Calculated properties

## bare Pd(111), surface Pd atom (bonded to 9 Pd, and to Ga of the adsorbate; level with the adsorbate-free surface's top heavy atom; one of 3 alike) beside reacted GaEt3 (split into C2H5Ga (on Pd) and 2 × C2H5 (on Pd)), coverage 0.95 per nm²
r²SCAN ΔSCF on r²SCAN+rVV10 geometries results
remark: its lab check passed, but had no case like this; other products may be lower
core-level Pd 3d5/2 binding energy (from the Fermi level, calibrated to one measured line): 335.43 eV
core-level Pd 3d5/2 binding-energy shift (relative to the substrate's own line): 0.35 eV
initial-state part of the Pd 3d5/2 shift (relative to the substrate's own line): -0.08 eV
final-state (screening) part of the Pd 3d5/2 shift (relative to the substrate's own line): 0.43 eV